Calculated properties

stannite-type Cu2ZnSiSe4, Zn-site In, 1 in 4 by WC (remark: doubtful: it includes the strain energy of another functional's geometry) → substitution energy 1.1 eV